Relaxed structures from a DFT study of S on N's site at the threading edge (a-type) dislocation in AlN (P63mc)

They can include metastable forms and reference structures, such as a clean host or a free molecule. Learned potentials proposed many of the starting structures, and made any amorphous part.

The defect in the dipole's cell (Al340N339S, net moment 1 μB), relaxed in r2SCAN:
680
Lattice="26.4386 0 -0.0002 1.6211 26.9622 -0.0001 0 0 9.9566" pbc="T T T"
N 8.998 9.053 1.821
N 22.238 16.171 1.819
N 23.615 18.954 1.828
N 21.035 19.118 1.839
N 18.896 0.195 1.909
N 22.184 0.163 1.899
N 25.47 0.24 1.9
N 2.356 0.409 1.897
N 15.562 0.385 1.901
N 5.675 0.585 1.899
N 12.249 0.575 1.902
N 8.963 0.665 1.902
N 20.556 2.817 1.898
N 23.794 2.824 1.895
N 0.623 2.917 1.897
N 17.305 2.905 1.901
N 3.938 3.086 1.898
N 13.999 3.088 1.9
N 7.297 3.296 1.901
N 10.646 3.303 1.903
N 19 5.516 1.894
N 22.18 5.47 1.891
N 25.368 5.506 1.891
N 2.153 5.625 1.896
N 15.792 5.644 1.899
N 5.447 5.841 1.905
N 12.506 5.868 1.907
N 8.989 6.242 1.933
N 20.663 8.181 1.881
N 23.727 8.166 1.88
N 17.622 8.29 1.883
N 26.784 8.25 1.881
N 3.348 8.436 1.879
N 14.64 8.48 1.881
N 6.228 8.725 1.857
N 11.773 8.76 1.856
N 22.206 10.865 1.869
N 25.195 10.907 1.87
N 19.226 10.957 1.873
N 1.705 11.089 1.874
N 16.293 11.159 1.878
N 4.608 11.345 1.87
N 13.391 11.387 1.871
N 7.5 11.605 1.857
N 10.494 11.619 1.857
N 20.739 13.601 1.859
N 23.698 13.553 1.854
N 26.618 13.739 1.866
N 17.837 13.843 1.875
N 3.081 13.996 1.873
N 14.92 14.051 1.875
N 6.005 14.217 1.869
N 11.992 14.242 1.871
N 8.997 14.301 1.868
N 25.117 16.36 1.851
N 19.374 16.514 1.871
N 1.556 16.653 1.871
N 16.448 16.719 1.874
N 4.493 16.859 1.874
N 13.502 16.895 1.878
N 7.486 16.969 1.875
N 10.504 16.981 1.876
N 26.389 19.298 1.863
N 18.063 19.359 1.872
N 2.895 19.494 1.875
N 15.086 19.544 1.884
N 5.92 19.617 1.879
N 12.048 19.645 1.883
N 8.983 19.669 1.882
S 20.421 21.785 1.926
N 24.086 21.776 1.909
N 27.399 22.03 1.894
N 16.869 22.135 1.902
N 4.185 22.199 1.889
N 7.373 22.302 1.889
N 10.539 22.328 1.891
N 13.696 22.273 1.893
N 22.158 24.472 1.916
N 25.504 24.511 1.905
N 2.408 24.705 1.896
N 18.754 24.652 1.91
N 15.439 24.835 1.903
N 5.7 24.87 1.895
N 8.951 24.964 1.896
N 12.184 24.954 1.898
Al 22.248 17.888 2.43
Al 22.668 20.479 2.426
Al 18.918 2.012 2.479
Al 22.179 1.968 2.477
Al 25.445 2.04 2.476
Al 2.312 2.2 2.477
Al 15.614 2.186 2.478
Al 5.646 2.385 2.477
Al 12.288 2.382 2.478
Al 8.97 2.478 2.478
Al 20.58 4.619 2.478
Al 23.781 4.621 2.477
Al 0.565 4.71 2.478
Al 17.37 4.708 2.479
Al 3.837 4.872 2.481
Al 14.107 4.882 2.481
Al 7.19 5.084 2.503
Al 10.748 5.098 2.498
Al 19.108 7.315 2.48
Al 22.191 7.266 2.478
Al 25.283 7.301 2.479
Al 1.915 7.415 2.482
Al 16.058 7.44 2.483
Al 4.917 7.606 2.485
Al 13.075 7.634 2.485
Al 7.751 7.914 2.49
Al 10.262 7.938 2.494
Al 20.692 9.972 2.475
Al 23.712 9.955 2.474
Al 26.721 10.043 2.476
Al 17.701 10.087 2.478
Al 3.239 10.233 2.477
Al 14.763 10.282 2.478
Al 6.14 10.502 2.473
Al 11.865 10.534 2.474
Al 9.001 10.752 2.473
Al 22.208 12.643 2.467
Al 19.229 12.744 2.472
Al 25.202 12.686 2.47
Al 1.701 12.882 2.473
Al 16.316 12.961 2.475
Al 4.607 13.134 2.474
Al 13.4 13.175 2.475
Al 7.519 13.355 2.477
Al 10.482 13.369 2.477
Al 23.717 15.31 2.459
Al 20.728 15.368 2.461
Al 26.632 15.523 2.467
Al 17.853 15.644 2.471
Al 3.084 15.79 2.473
Al 14.927 15.841 2.475
Al 6.016 15.991 2.476
Al 11.982 16.015 2.478
Al 8.997 16.069 2.478
Al 25.086 18.13 2.452
Al 19.505 18.325 2.451
Al 1.481 18.448 2.471
Al 16.523 18.5 2.474
Al 4.439 18.643 2.474
Al 7.463 18.749 2.476
Al 13.538 18.678 2.478
Al 10.508 18.76 2.477
Al 25.857 21.031 2.455
Al 18.288 21.075 2.513
Al 2.629 21.263 2.467
Al 15.223 21.327 2.471
Al 5.807 21.398 2.472
Al 12.098 21.429 2.476
Al 8.961 21.453 2.474
Al 23.87 23.582 2.469
Al 27.233 23.807 2.47
Al 17.037 23.927 2.477
Al 20.418 23.909 2.532
Al 4.093 23.982 2.472
Al 7.344 24.09 2.474
Al 10.561 24.118 2.476
Al 13.776 24.062 2.477
Al 22.177 26.296 2.475
Al 25.465 26.319 2.475
Al 2.352 26.493 2.475
Al 18.799 26.466 2.469
Al 15.485 26.635 2.477
Al 5.668 26.662 2.474
Al 8.951 26.763 2.475
Al 12.206 26.755 2.476
N 7.719 7.827 4.343
N 10.292 7.841 4.345
N 9.003 10.722 4.329
N 20.709 15.34 4.339
N 23.727 15.284 4.334
N 22.236 17.839 4.294
N 25.09 18.101 4.321
N 18.915 2.029 4.39
N 22.173 1.978 4.389
N 25.445 2.062 4.386
N 2.314 2.229 4.386
N 15.613 2.212 4.389
N 5.652 2.413 4.391
N 12.285 2.408 4.393
N 8.971 2.501 4.393
N 20.581 4.628 4.382
N 23.779 4.632 4.381
N 0.562 4.727 4.382
N 17.374 4.72 4.384
N 3.834 4.894 4.386
N 14.113 4.9 4.388
N 7.211 5.119 4.394
N 10.738 5.126 4.395
N 19.112 7.311 4.372
N 22.191 7.265 4.371
N 25.279 7.299 4.37
N 1.902 7.408 4.369
N 16.073 7.428 4.371
N 4.888 7.582 4.363
N 13.108 7.607 4.364
N 23.714 9.946 4.362
N 20.688 9.961 4.363
N 26.728 10.028 4.363
N 17.694 10.07 4.366
N 3.247 10.212 4.364
N 14.759 10.261 4.367
N 6.146 10.473 4.355
N 11.862 10.504 4.355
N 22.205 12.628 4.353
N 19.213 12.722 4.358
N 25.215 12.667 4.354
N 1.719 12.86 4.36
N 16.304 12.942 4.366
N 4.624 13.111 4.361
N 13.389 13.154 4.363
N 7.53 13.335 4.352
N 10.476 13.348 4.353
N 26.648 15.5 4.351
N 17.845 15.633 4.363
N 3.099 15.769 4.362
N 14.92 15.829 4.366
N 6.027 15.976 4.361
N 11.976 16.001 4.364
N 8.999 16.058 4.361
N 19.49 18.331 4.351
N 1.479 18.429 4.361
N 16.538 18.511 4.368
N 4.44 18.634 4.367
N 7.464 18.745 4.369
N 13.541 18.672 4.372
N 10.509 18.757 4.371
N 22.646 20.53 4.368
N 25.834 21.039 4.384
N 18.389 21.171 4.406
N 2.619 21.271 4.381
N 15.24 21.333 4.377
N 5.804 21.406 4.379
N 12.104 21.435 4.38
N 8.962 21.46 4.378
N 23.844 23.606 4.397
N 20.36 23.77 4.441
N 27.224 23.833 4.387
N 4.092 24.005 4.384
N 17.033 23.95 4.393
N 7.346 24.108 4.383
N 10.564 24.133 4.384
N 13.779 24.077 4.388
N 22.146 26.282 4.398
N 25.458 26.342 4.392
N 2.352 26.523 4.387
N 18.801 26.489 4.384
N 5.672 26.69 4.387
N 15.485 26.663 4.392
N 8.955 26.785 4.388
N 12.208 26.776 4.389
Al 5.434 5.851 4.941
Al 12.52 5.878 4.94
Al 8.991 6.3 4.862
Al 9 8.995 4.943
Al 22.234 16.157 4.95
Al 23.573 18.911 4.921
Al 24.048 21.763 4.94
Al 18.892 0.227 4.968
Al 22.177 0.174 4.968
Al 25.472 0.266 4.964
Al 2.357 0.438 4.964
Al 15.555 0.424 4.97
Al 5.676 0.609 4.963
Al 12.243 0.602 4.966
Al 8.961 0.685 4.963
Al 20.557 2.838 4.965
Al 23.795 2.842 4.964
Al 0.624 2.942 4.963
Al 17.304 2.932 4.965
Al 3.937 3.113 4.961
Al 13.997 3.117 4.963
Al 7.296 3.324 4.955
Al 10.644 3.329 4.956
Al 19.005 5.528 4.962
Al 22.181 5.482 4.963
Al 25.365 5.518 4.961
Al 2.144 5.638 4.957
Al 15.803 5.656 4.958
Al 20.664 8.18 4.964
Al 23.727 8.166 4.963
Al 26.782 8.247 4.964
Al 17.626 8.284 4.965
Al 3.342 8.423 4.964
Al 14.648 8.465 4.965
Al 6.231 8.692 4.956
Al 11.769 8.724 4.957
Al 19.22 10.946 4.964
Al 22.205 10.858 4.963
Al 25.202 10.898 4.963
Al 1.715 11.073 4.963
Al 16.287 11.142 4.964
Al 4.621 11.323 4.962
Al 13.381 11.365 4.964
Al 7.513 11.576 4.961
Al 10.485 11.59 4.962
Al 23.703 13.54 4.96
Al 20.731 13.588 4.96
Al 26.631 13.722 4.959
Al 17.83 13.829 4.961
Al 3.097 13.975 4.961
Al 14.909 14.032 4.965
Al 6.019 14.197 4.964
Al 11.98 14.221 4.965
Al 8.998 14.284 4.963
Al 25.119 16.342 4.952
Al 19.386 16.508 4.952
Al 1.563 16.632 4.96
Al 16.449 16.706 4.967
Al 4.5 16.843 4.965
Al 13.496 16.878 4.969
Al 7.489 16.958 4.966
Al 10.501 16.969 4.967
Al 21.087 19.098 4.972
Al 26.354 19.269 4.964
Al 18.097 19.35 4.984
Al 2.878 19.48 4.968
Al 15.092 19.532 4.973
Al 5.913 19.612 4.968
Al 12.048 19.638 4.97
Al 8.981 19.666 4.968
Al 27.381 22.037 4.959
Al 4.176 22.21 4.965
Al 16.831 22.161 4.982
Al 7.37 22.312 4.966
Al 10.538 22.334 4.968
Al 13.694 22.278 4.971
Al 22.162 24.455 4.986
Al 25.502 24.529 4.966
Al 2.405 24.729 4.965
Al 18.701 24.722 4.994
Al 5.699 24.891 4.965
Al 15.424 24.866 4.973
Al 8.951 24.981 4.966
Al 12.18 24.971 4.968
Al 19.88 22.091 5.118
N 6.228 8.725 6.835
N 11.773 8.761 6.834
N 8.998 9.054 6.799
N 22.205 10.867 6.848
N 25.195 10.908 6.849
N 4.608 11.345 6.849
N 13.391 11.389 6.85
N 7.5 11.605 6.835
N 10.494 11.619 6.835
N 20.74 13.608 6.837
N 23.696 13.558 6.834
N 26.618 13.737 6.844
N 6.005 14.217 6.848
N 11.993 14.242 6.849
N 8.998 14.3 6.847
N 22.234 16.186 6.805
N 25.12 16.356 6.827
N 19.385 16.542 6.841
N 1.557 16.652 6.849
N 23.626 18.927 6.776
N 21.042 19.213 6.835
N 26.388 19.295 6.845
N 18.064 19.383 6.848
N 22.168 0.144 6.883
N 18.891 0.193 6.885
N 25.467 0.237 6.878
N 2.355 0.409 6.875
N 15.56 0.392 6.884
N 5.674 0.585 6.877
N 12.246 0.579 6.881
N 8.962 0.665 6.88
N 20.555 2.815 6.876
N 23.79 2.818 6.875
N 0.622 2.916 6.875
N 17.305 2.906 6.879
N 3.938 3.086 6.876
N 13.998 3.091 6.88
N 7.296 3.296 6.88
N 10.645 3.304 6.881
N 19 5.517 6.872
N 22.179 5.469 6.869
N 25.367 5.504 6.87
N 2.153 5.624 6.875
N 15.792 5.645 6.878
N 5.446 5.841 6.883
N 12.506 5.87 6.885
N 8.989 6.242 6.911
N 20.663 8.182 6.86
N 23.727 8.166 6.859
N 17.623 8.291 6.862
N 26.783 8.25 6.859
N 3.348 8.435 6.857
N 14.64 8.481 6.859
N 19.227 10.96 6.852
N 1.705 11.089 6.852
N 16.295 11.162 6.856
N 17.841 13.853 6.852
N 3.081 13.996 6.851
N 14.922 14.054 6.853
N 16.451 16.73 6.854
N 4.493 16.859 6.852
N 13.503 16.896 6.856
N 7.487 16.969 6.853
N 10.504 16.981 6.854
N 2.895 19.493 6.853
N 15.084 19.548 6.862
N 5.92 19.617 6.858
N 12.047 19.645 6.861
N 8.983 19.669 6.86
N 24.087 21.772 6.855
N 19.937 22.01 6.926
N 27.402 22.031 6.863
N 4.185 22.2 6.866
N 16.819 22.152 6.864
N 7.372 22.302 6.867
N 10.537 22.328 6.868
N 13.688 22.273 6.87
N 22.136 24.414 6.894
N 25.5 24.504 6.883
N 2.407 24.705 6.874
N 18.71 24.685 6.888
N 15.426 24.844 6.881
N 5.699 24.87 6.873
N 8.95 24.965 6.874
N 12.18 24.956 6.876
Al 22.206 12.647 7.447
Al 25.201 12.688 7.449
Al 23.715 15.317 7.441
Al 20.725 15.378 7.442
Al 26.633 15.52 7.446
Al 17.861 15.658 7.448
Al 22.237 17.91 7.414
Al 25.089 18.12 7.44
Al 19.5 18.363 7.444
Al 22.78 20.455 7.436
Al 25.873 21.033 7.433
Al 18.33 21.152 7.418
Al 2.632 21.264 7.443
Al 5.807 21.398 7.449
Al 20.353 23.745 7.425
Al 27.233 23.806 7.448
Al 4.093 23.982 7.45
Al 18.918 2.008 7.457
Al 22.172 1.957 7.455
Al 25.443 2.037 7.455
Al 2.312 2.2 7.455
Al 15.614 2.188 7.459
Al 5.646 2.386 7.456
Al 12.287 2.385 7.457
Al 8.969 2.479 7.456
Al 20.58 4.617 7.456
Al 23.779 4.618 7.455
Al 0.564 4.709 7.457
Al 17.371 4.708 7.458
Al 3.836 4.872 7.459
Al 14.107 4.883 7.46
Al 7.19 5.084 7.481
Al 10.747 5.099 7.477
Al 19.108 7.316 7.458
Al 22.191 7.266 7.456
Al 25.282 7.3 7.457
Al 1.915 7.415 7.46
Al 16.058 7.441 7.461
Al 4.917 7.606 7.463
Al 13.075 7.635 7.463
Al 7.751 7.914 7.469
Al 10.262 7.939 7.472
Al 20.692 9.974 7.454
Al 23.712 9.956 7.453
Al 26.721 10.043 7.455
Al 17.702 10.089 7.456
Al 3.239 10.232 7.455
Al 14.764 10.284 7.456
Al 6.14 10.502 7.452
Al 11.866 10.535 7.453
Al 9.001 10.752 7.451
Al 19.23 12.748 7.451
Al 1.701 12.881 7.451
Al 16.319 12.966 7.452
Al 4.607 13.134 7.452
Al 13.402 13.176 7.454
Al 7.52 13.355 7.455
Al 10.482 13.369 7.456
Al 3.084 15.789 7.451
Al 14.931 15.846 7.454
Al 6.016 15.991 7.455
Al 11.983 16.015 7.456
Al 8.997 16.069 7.456
Al 1.483 18.447 7.45
Al 16.53 18.517 7.458
Al 4.44 18.643 7.453
Al 7.463 18.749 7.454
Al 13.538 18.679 7.456
Al 10.507 18.76 7.455
Al 15.218 21.33 7.459
Al 12.095 21.429 7.454
Al 8.96 21.453 7.453
Al 23.865 23.569 7.451
Al 17.019 23.931 7.46
Al 7.343 24.09 7.452
Al 10.559 24.118 7.454
Al 13.772 24.063 7.455
Al 22.149 26.256 7.457
Al 25.46 26.313 7.453
Al 2.351 26.492 7.453
Al 18.8 26.462 7.468
Al 15.483 26.64 7.457
Al 5.668 26.662 7.452
Al 8.951 26.763 7.453
Al 12.205 26.756 7.455
N 22.191 7.265 9.349
N 25.278 7.299 9.348
N 1.902 7.408 9.347
N 16.073 7.427 9.349
N 4.887 7.582 9.341
N 13.108 7.605 9.343
N 7.719 7.827 9.322
N 10.292 7.841 9.322
N 23.713 9.947 9.34
N 20.688 9.961 9.342
N 26.726 10.03 9.341
N 17.695 10.069 9.344
N 3.247 10.213 9.342
N 14.758 10.259 9.345
N 6.146 10.473 9.333
N 11.862 10.503 9.333
N 9.003 10.721 9.308
N 22.204 12.63 9.33
N 19.213 12.722 9.336
N 25.211 12.672 9.332
N 1.718 12.861 9.339
N 16.301 12.937 9.343
N 4.624 13.111 9.339
N 13.387 13.153 9.341
N 7.529 13.335 9.33
N 10.475 13.348 9.331
N 20.704 15.343 9.318
N 23.716 15.3 9.313
N 26.645 15.501 9.33
N 17.835 15.62 9.338
N 3.097 15.769 9.34
N 14.915 15.826 9.344
N 6.026 15.976 9.34
N 11.974 16.001 9.342
N 8.998 16.057 9.34
N 22.198 17.889 9.27
N 25.078 18.105 9.309
N 19.438 18.285 9.325
N 1.479 18.429 9.339
N 16.517 18.506 9.35
N 4.44 18.634 9.346
N 7.463 18.745 9.348
N 10.506 18.756 9.349
N 22.834 20.558 9.317
N 18.305 21.156 9.321
N 20.385 23.698 9.337
N 18.914 2.021 9.369
N 22.171 1.975 9.365
N 25.445 2.063 9.364
N 2.314 2.23 9.365
N 15.617 2.201 9.37
N 5.652 2.414 9.37
N 12.286 2.406 9.372
N 8.972 2.501 9.371
N 20.58 4.626 9.36
N 23.779 4.631 9.359
N 0.562 4.727 9.36
N 17.374 4.717 9.363
N 3.834 4.895 9.364
N 14.114 4.897 9.367
N 7.212 5.119 9.373
N 10.739 5.125 9.374
N 19.113 7.31 9.35
N 13.533 18.672 9.351
N 25.885 21.053 9.361
N 2.631 21.273 9.359
N 15.227 21.337 9.368
N 5.807 21.407 9.357
N 12.099 21.436 9.359
N 8.961 21.461 9.357
N 23.864 23.608 9.38
N 27.233 23.838 9.366
N 17.034 23.943 9.38
N 4.094 24.006 9.362
N 7.347 24.109 9.362
N 10.563 24.133 9.363
N 13.779 24.078 9.367
N 22.143 26.268 9.375
N 25.462 26.345 9.368
N 2.354 26.526 9.365
N 18.813 26.453 9.382
N 5.673 26.691 9.365
N 15.486 26.659 9.372
N 8.955 26.785 9.366
N 12.208 26.776 9.368
Al 20.073 21.818 9.512
Al 8.991 6.3 9.84
Al 18.894 0.216 9.944
Al 22.175 0.168 9.939
Al 25.474 0.268 9.942
Al 2.358 0.44 9.943
Al 15.564 0.404 9.945
Al 5.676 0.61 9.942
Al 12.245 0.599 9.943
Al 8.962 0.685 9.941
Al 20.557 2.834 9.943
Al 23.794 2.841 9.941
Al 0.624 2.943 9.941
Al 17.306 2.927 9.942
Al 3.937 3.114 9.939
Al 14 3.112 9.94
Al 7.297 3.325 9.934
Al 10.645 3.328 9.934
Al 19.005 5.527 9.94
Al 22.181 5.481 9.941
Al 25.365 5.518 9.939
Al 2.144 5.639 9.935
Al 15.804 5.654 9.936
Al 5.434 5.851 9.92
Al 12.521 5.875 9.918
Al 20.664 8.18 9.942
Al 23.727 8.167 9.941
Al 26.781 8.248 9.942
Al 17.626 8.283 9.943
Al 3.342 8.424 9.943
Al 14.648 8.463 9.943
Al 6.231 8.692 9.934
Al 11.769 8.723 9.935
Al 9 8.995 9.921
Al 19.22 10.946 9.942
Al 22.205 10.86 9.941
Al 25.2 10.901 9.941
Al 1.714 11.074 9.941
Al 16.285 11.14 9.942
Al 4.62 11.323 9.94
Al 13.38 11.364 9.942
Al 7.513 11.576 9.939
Al 10.484 11.59 9.94
Al 20.731 13.591 9.938
Al 23.698 13.551 9.936
Al 26.63 13.723 9.938
Al 17.826 13.823 9.938
Al 3.096 13.975 9.94
Al 14.908 14.03 9.942
Al 6.018 14.197 9.942
Al 11.98 14.221 9.944
Al 8.998 14.284 9.942
Al 22.22 16.191 9.919
Al 25.115 16.347 9.932
Al 19.371 16.498 9.932
Al 1.562 16.632 9.938
Al 16.446 16.704 9.941
Al 4.499 16.842 9.944
Al 13.494 16.878 9.946
Al 7.488 16.958 9.945
Al 10.5 16.969 9.945
Al 23.557 18.927 9.92
Al 21.002 19.175 9.914
Al 26.354 19.274 9.938
Al 18.081 19.362 9.933
Al 2.879 19.481 9.946
Al 15.084 19.533 9.949
Al 5.913 19.612 9.946
Al 12.044 19.639 9.948
Al 8.979 19.666 9.947
Al 24.119 21.772 9.941
Al 27.403 22.043 9.944
Al 16.848 22.148 9.946
Al 4.182 22.211 9.945
Al 7.371 22.312 9.945
Al 10.537 22.335 9.946
Al 13.69 22.279 9.948
Al 22.143 24.428 9.937
Al 25.508 24.536 9.943
Al 18.756 24.639 9.942
Al 2.408 24.733 9.944
Al 5.7 24.892 9.944
Al 15.431 24.86 9.949
Al 8.951 24.982 9.944
Al 12.18 24.972 9.946
